Task: estimate the GGA-PBEsol result for RuGd7I12 (space group R-3, No. 148) (remark: doubtful).
Answer: largest atomic spin magnetic moment 6.986 μ_B

Task: estimate the r²SCAN-L result for H4Pb2CuO4Cl2 (space group P4mm).
Answer: largest atomic spin magnetic moment 0.643 μ_B

Task: estimate the r²SCAN+rVV10 result for CrCuSrS3 (space group P2_1/m, No. 11).
Answer: largest atomic spin magnetic moment 2.885 μ_B

Q: What does r²SCAN+rVV10 give for Rb2AgCrCl6 (space group R-3)?
A: The largest atomic spin magnetic moment is 2.851 μ_B.

Q: What does r²SCAN give for the (100) face of Ni2Pt4Fe3 (space group C2/m, No. 12) (3.9 Å film) (remark: doubtful: the result may have an error that comes from the set-up or the analysis)?
A: The largest atomic spin magnetic moment is 3.373 μ_B.

Q: What does HSE give for the (110) surface of Co3In2O8 (space group C2/m) (4.9 Å film)?
A: The largest atomic spin magnetic moment is 2.210 μ_B.

Task: estimate the r²SCAN result for the (11-20) face of SmRbSe2 (space group R-3m, No. 166) (4.3 Å film).
Answer: largest atomic spin magnetic moment 5.050 μ_B

Q: What does r²SCAN+rVV10 give for Ni2VPO7 (space group Cm)?
A: The largest atomic spin magnetic moment is 1.699 μ_B.

Q: What does sX-LDA give for UPS (space group P4/nmm, No. 129)?
A: The largest atomic spin magnetic moment is 2.746 μ_B.
When it is measured, the ordered moment is 1.6 μB (ZrSiS type, for U).

Task: estimate the MGGAC result for MnMoF5 (space group C2/c, No. 15).
Answer: largest atomic spin magnetic moment 4.626 μ_B

Task: estimate the r²SCAN result for the neutral P_I defect in Ba2PI (space group R-3m, No. 166) (28-atom cell) (remark: doubtful).
Answer: largest atomic spin magnetic moment 1.049 μ_B

Task: estimate the GGA-PBEsol result for the (100) face of RuCs4O4 (space group I4/m, No. 87) (12.8 Å film) (remark: not the ground state).
Answer: largest atomic spin magnetic moment 1.048 μ_B